The (151) surface of Nd5NSe4 (C2/m) was studied in DFT (PBEsol), where its work function equals 2.66 eV.
Within r2SCAN meta-GGA, CuPt-ordered In0.5Ga0.5As is found to have a shear modulus of 36 GPa and a Young's modulus of 90 GPa.